DFT results

## monoclinic MoV3B4 [Pm]
PBEsol results
volume: 9.2 Å³ per atom

## rock-salt silver(I) chloride(001) surface [Fm-3m], thickness t = 10.9 Å
PBEsol results
calculated band gap: 0.92 eV
lab value: bulk AgCl (Fm-3m): band gap 3.2 eV (indirect)

## tetragonal Zr6HfN7 [I4/mmm], C_N (site 1 of 4), C doping level: 7.14%
PBEsol results
density of states within about 0.4 eV of the Fermi level: 0.305 states/eV per atom

## tetragonal AgAu2(001) surface [I4/mmm], thickness t = 12.3 Å
r2SCAN results
remark: doubtful: the k-mesh, or the interpolation on it, may be too coarse
density of states within about 0.2 eV of the Fermi level: 0.285 states/eV per atom

## IrPt2S6 [C2/m], neutral Pt vacancy, 27-atom cell
HSE06+D3(BJ) results
density of states within about 0.4 eV of the Fermi level: 0.259 states/eV per atom

## trigonal palladium ditelluride [P-3m1]
r²SCAN+SOC results
density of states within about 0.4 eV of the Fermi level: 0.455 states/eV per atom

## rhombohedral calcium zirconium oxide [R-3]
LDA results
mean electron mass: 1.80 electron masses

## ZnAl2Te4 [P-42m], In substituting for Al, 1 in 8
HSE06 results
substitution energy: 0.33 eV

## orthorhombic SrO3(100) surface [Aea2], thickness t = 8.8 Å
HSE06 results
electron affinity: 0.82 eV

## orthorhombic Pt2Ta2SiGe [Pmn2_1]
SevenNet-0 (machine-learned potential) results
highest zone-centre vibration of the computed cell: 358.1 cm⁻¹

## hexagonal ZnHf2C [P6_3/mmc]
LDA results
remark: doubtful: it includes the strain energy of another functional's geometry
energy of formation: -0.55 eV per atom

## Ir2AuZn3 [P2/m]
PBEsol results
remark: doubtful: it relaxed to a cell whose proportions differ from the given one's by over 8%
bulk modulus: 205 GPa

## orthorhombic CoNbAs [Pnma], neutral Vac_Co, 24 atoms/cell
r2SCAN results
density of states within about 0.4 eV of the Fermi level: 0.661 states/eV per atom

## tetragonal NiSr2H5 [I4mm], neutral Vac_H (site 2 of 2), 32 atoms/cell
PBEsol+DMFT results
largest lasting moment of a d shell in the paramagnet: 0.459 μB
largest instantaneous moment of a d shell: 0.970 μB

## triclinic Si2Sb2Te3S3 [P1]
r²SCAN+D3(BJ) results
hole mass (harmonic mean over directions): 0.824 m_e
median energy of the optical transitions: 3.209 eV
energy of mixing from SiSbTe3 and SiSbS3 in the R-3 structure: 20.73 meV/atom

## tetragonal Pd4Pt5Ru [P4/mmm]
PET-OMAD-S (machine-learned potential) results
remark: without LO-TO splitting
top optical phonon: 225 cm⁻¹